formula & symmetry & method & elastic constant C44 [GPa] & Poisson's ratio (Hill average) & longitudinal speed of sound in a polycrystal [km/s] & transverse speed of sound in a polycrystal [km/s] & elastic Debye temperature [K] \\
\hline
rhombohedral MgAlInGeO$_6$ & R3 & MACE-MPA-0 (machine-learned potential) & 76.29 & 0.277 & 7.326 & 4.066 & 616.7 \\
tetragonal Sc$_5$RhAg$_4$ & P4/mmm & PET-OMAD-S (machine-learned potential) & 50.74 & 0.342 & 4.511 & 2.210 & 278.8 \\